When gaseous ZnEt2 (name: diethylzinc (DEZ)) is calculated with ωB97X-D3(BJ), the zero-point vibrational energy is 3.521 eV.

When a Zn atom (bonded to 4 O; 3.74 Å from the defect) at an O vacancy (charge +2; the missing O was bonded to 4 Zn; nearest metals Zn at 2.4 Å, Zn at 2.5 Å, Zn at 2.5 Å, Zn at 2.7 Å and Zn at 3.6 Å) in gallium zinc oxide (amorphous, 1 Ga per 5 Zn) is calculated with LAK on r2SCAN geometries (remark: such values missed their lab check; a learned potential made the glass), the ⁶⁷Zn quadrupole coupling constant (C_Q) is -23.7 MHz.

When wurtzite-structure GaN with 25% of its cation sites occupied by Gd (relaxed lattice parameters and positions (zero stress), one Ga36Gd12N48 SQS, no configurational averaging) is calculated with r2SCAN+rVV10 (remark: not checked against measurements), the k_t^2 is 6.1 %.

We ran PBE0-D3(BJ)//ωB97X-D3(BJ) on the gas-phase dissociation SiMe3Br → SiMe3 + Br (remark: not checked against measurements) and found that its BDE at 0 K is 4.25 eV.

When substitutional Rh on the Si site at the Lomer dislocation core in Si (space group #227) (Burgers vector 1/2⟨110⟩, line along ⟨110⟩, glide plane (001), core structure: 5/7 ring, one defect per 15.4 Å of line) is calculated with DFT (r2SCAN) (remark: this method missed its lab check; the crystal between the cell's cores is strongly sheared), the defect–dislocation interaction energy, attraction counted as positive, Fermi energy 0.21 eV above the valence band edge is 0.50 eV and the defect–dislocation interaction energy, attraction counted as positive, Fermi energy 0.54 eV above the valence band edge is 1.05 eV.

When the reaction RuO(tmm)* → Ru(tmm)* + O* on Ru(10-15) (tmm: trimethylenemethane) is calculated with harmonic transition-state theory on r2SCAN+rVV10//rev-vdW-DF2 (remark: the same calculation in rev-vdW-DF2 missed its lab check on barriers), the log10(k_f/s⁻¹) at 200 °C is 4.1, the log10(k_f/s⁻¹) at 300 °C is 5.7, the log10(k_f/s⁻¹) at 400 °C is 6.8 and the log10 of the backward rate constant in site⁻¹ s⁻¹ at 300 °C and unit coverages is 4.8.

We ran r2SCAN+rVV10 on tetragonal (P42/nmc) Hf0.5Zr0.5O2 with P on 12.5% of the cation sites and compensating vacancies on 3.12% of the cation sites (stress-free, one quasi-random Zr14Hf13P4O64 cell) (remark: this method missed its lab check; the tetragonal cell is distorted, and is tetragonal only on average) and found that its orientationally averaged static dielectric constant, clamped cell is 26.5, its lowest principal low-frequency permittivity at constant strain, electronic plus ionic is 19.6, its intermediate principal value of the clamped static dielectric tensor is 28.2 and its largest principal static dielectric constant at fixed strain is 31.6.

We ran scalar-relativistic Hartree-Fock on an isolated pair of neutral Sr and Zr atoms (lowest electronic state found, relative to the separate atoms) (remark: not checked against measurements) and found that its interatomic potential at 2.2 Å is 3.272 eV, its interatomic potential at 2.4 Å is 1.800 eV and its interatomic potential at 2.6 Å is 0.928 eV.

When a surface O atom (bonded to H and Al, and to Si of the adsorbate; 0.1 Å below the adsorbate-free surface's top heavy atom) beside intact adsorbed Si2Cl6 on amorphous Al2O3 bearing 7.2 OH groups per square nanometer (θ = 0.90 nm⁻²) is calculated with r2SCAN+rVV10 (remark: one small patch, and a learned potential made the glass; the surface is metastable, as it has a lower form; a bond of the surface opens), the length of the O–H bond is 0.97 Å, the length of the O–Al bond is 1.89 Å and the length of the O-Si bond to the adsorbed species is 1.74 Å.

We ran DD-r2SCAN on Ge on Ga's site next to interstitial H in wurtzite GaN (space group P63mc) (net spin 1 μB at charge +1 and 0 μB at charge 0, in a metastable form at charge 0) (remark: one charge is never the lowest (negative U); the pair isn't bound at some charges; such values missed their lab check) and found that its E_em for electron capture at q = +1 (vertical, if radiative) is 0.09 eV, its vertical optical transition energy for electron ionization at q = 0 is 1.80 eV, its vertical emission energy for radiative capture of a hole by the defect in charge state 0 is 1.89 eV and its vertical hole photoionization energy of the defect in charge state +1 is 3.61 eV.

We ran HSE06 on r2SCAN+rVV10 geometries on tantalum-doped 2H-WSe2 (P63/mmc) at a doping level of 6.7×10²⁰ atoms/cm³ (4.17% W-site substitution) (layered bulk, neutral dopants in a periodic supercell, undoped r2SCAN+rVV10 lattice parameters, without SOC) (remark: this method missed its lab check; the sampled k-points may miss some valleys) and found that its m*_h,opt is 0.788 mₑ and its Drude plasma frequency is 1.08 eV.

When the gas-phase dissociation Hf(MeCp)(NMe2)⁺ (rearranged) → Hf(NMe2) + MeCp⁺ is calculated with ωB97M-V//ωB97X-D3(BJ) (remark: not checked against measurements; a ground state's spin is unsure), the reaction energy for dissociation at 0 K is 6.67 eV.

When the reaction Rh(Cp)* → Rh(cyclo[CCHCHCHCH])* + H* on Rh(111) is calculated with harmonic transition-state theory on r2SCAN+rVV10//rev-vdW-DF2 (remark: the same calculation in rev-vdW-DF2 missed its lab check on barriers; the slab's lower magnetic state isn't used), the log10(k_f/s⁻¹) at 200 °C is 2.3, the log10(k_f/s⁻¹) at 300 °C is 4.1, the log10(k_f/s⁻¹) at 400 °C is 5.4 and the log10 of the backward rate constant in site⁻¹ s⁻¹ at 300 °C and unit coverages is 2.1.

When the reaction N-H* + SiMe3(OMe) → N-SiMe3* + MeOH (SiMe3(OMe) = methoxytrimethylsilane) on a-Si3N4 slab terminated by NH2 (4.3 nm⁻²) and NH (4.3 nm⁻²) (slab cell with a surface area of 1.16 nm²) is calculated with HSE06-D3(BJ)//r2SCAN+rVV10 (remark: r2SCAN+rVV10 missed its lab check on barriers; a higher saddle may lie on the way; its edge-sharing tetrahedra may be unusually reactive; one patch of a glass that a learned potential made; the slab has a lower form), the activation energy from the adsorbed state is 1.33 eV and the E_TS − E(separated reactants) is 0.55 eV.

When Li2Pt (space group P6/mmm) (r2SCAN structure) is calculated with DFT (PBEsol) (remark: the lattice has imaginary phonons at 295 K in one or more functionals), the areal ballistic conductance for transport normal to the (0001) plane is 0.873 ×10¹⁵ S/m², the areal ballistic conductance for transport normal to the (10-10) plane is 0.330 ×10¹⁵ S/m², the areal ballistic conductance for transport normal to the (11-20) plane is 0.322 ×10¹⁵ S/m² and the areal ballistic conductance for transport normal to the (10-11) plane is 0.727 ×10¹⁵ S/m².

We ran DFT (r2SCAN) on Si3Ge (P-4m2) doped with indium to 1.9×10²⁰ cm⁻³ (1.56% of the germanium sites) (chemically ordered alloy, periodic neutral impurities, r2SCAN lattice of the undoped host, spin-orbit coupling neglected) (remark: not checked against measurements) and found that its doping-induced valence band edge shift (aligned at the host cores) is 0.074 eV, its spectral weight retained by the valence band edge is 83 %, its VBM weight on In is 3.9 %, its E_C(doped) − E_C(undoped) with the host cores aligned is 0.017 eV, its spectral weight retained by the conduction band edge is 99 % and its indium character of the conduction band edge is 0.7 %.

When a C atom (bonded to H and 2 C) of intact adsorbed pyrrole on bare C54-TiSi2(001) (coverage 0.64 per nm²) is calculated with RPBE ΔSCF on r2SCAN+rVV10 geometries (remark: not checked against measurements; the thin slab distorts; the surface is metastable, as it has a lower form), the core-level C 1s binding-energy shift (relative to C bonded to H and 2 C in gaseous pyrrole, after adding the adsorbate-free surface's work function) is -1.64 eV.

We ran LDA on r2SCAN geometries on the double-layer Shockley stacking fault (6,2) on the (0001) basal plane of SiC (space group #186) (4H stacking, Zhdanov indices ordered towards the Si-face side) (remark: not checked against measurements) and found that its planar fault energy is 18.6 mJ/m².

We ran ωB97M-V//ωB97X-D3(BJ) on the gas-phase dissociative ionization e⁻ + SiMe2(NEtMe) → SiMe2⁺ + NEtMe + 2 e⁻ (remark: not checked against measurements) and found that its thermochemical threshold at 0 K is 10.48 eV.

We ran B2GP-PLYP-D3(BJ)//ωB97X-D3(BJ) on the gas-phase dissociative electron attachment e⁻ + SbFBr → SbF + Br⁻ (remark: not checked against measurements) and found that its thermochemical threshold at 0 K is -0.47 eV.

When a Ga atom (bonded to 4 O; to 5 O without the defect; 2.45 Å from the defect) at an O vacancy (charge +2; the missing O was bonded to 3 In and 1 Ga; nearest metals In at 2.2 Å, In at 2.3 Å, In at 2.4 Å, Ga at 2.4 Å and In at 3.1 Å) in amorphous In-Ga-Zn oxide (In:Ga:Zn = 4:1:1) is calculated with DFT (r2SCAN) (remark: not checked against measurements; a learned potential made the glass; without the cell's charged background, about 0.2 eV higher per unit of positive charge; with the core hole its sign may differ), the initial-state gallium 1s core-electron binding energy minus its mean value in the film without defects is 0.17 eV and the initial-state Ga 1s core-level binding energy shift relative to the same atom in the defect-free structure is 0.26 eV.

When Sn on Ga's site in free-standing monolayer GaSe is calculated with dielectric-dependent range-separated hybrid r2SCAN, the most stable charge state for E_F at midgap is 1 e, the q_max (stable charge states) is 1 e and the lower limit of the stable charge-state range is -1 e.

When HBr on F-functionalized α-cristobalite SiO2(101) (4.9 F per nm²) (non-dissociative adsorption, θ = 0.61 nm⁻²) is calculated with HSE06-D3//r2SCAN+rVV10 (remark: not checked against measurements), the E_slab+ads − E_slab − E_ads,free is -0.25 eV.

We ran r2SCAN-D4/SMD//B3LYP-D4 on the aqueous cleavage of the Si-H bond of Si(SiH3)3-H (a cluster model of silicon) by HF with H3O⁺ (direct mechanism with no adduct intermediate, 3 additional explicit waters, preformed etchant complex at 1 mol/L) (remark: this method missed its lab check) and found that its Gibbs free energy barrier at 25 °C (largest rise from the reactants or any preceding minimum) is 105.1 kJ/mol and its common logarithm of the transition-state theory (TST) rate per bond per second with 1 molar pre-associated etchant at 25 °C is -5.6.